- ordered CdTe$_{0.75}$Se$_{0.25}$ (P$\bar{4}$3m): GW (G₀W₀@r2SCAN) calculated minimum direct band gap 1.62 eV, quasiparticle residue at the top of the valence band 0.77, quasi-particle pole strength at the conduction band bottom 0.80, calculated band gap including spin-orbit coupling 1.39 eV, calculated E$_{g}$^dir (with SOC) 1.39 eV